We ran DFT (r2SCAN) on Cs2TlF4 in I4/mmm, tetragonal and found that its calculated energy gap is 0.00 eV.

We ran DFT (r2SCAN) on Fr2AgF6 in I4/mmm, tetragonal and found that its DOS effective mass md* of the conduction band is 8.5 m₀, its conduction band effective density of states Nc at 300 K is 6.2e+20 cm^-3, its energy difference from the first conduction band to the next with the same spin is 0.35 eV, its hole DOS effective mass is 30 m₀, its effective density of states in the valence band at 300 K is 4.1e+21 cm^-3 and its energy separation to the next valence band of the same spin is 0.99 eV.

When Ti8FeAu3 in P4/mmm, tetragonal is calculated with DFT (r2SCAN), the net magnetic moment μ is 0.00 μB/atom.

When Cs3La2DyS6 in C2/m, monoclinic is calculated with r²SCAN+rVV10, the ΔE(VB1–VB2) is 0.00 eV.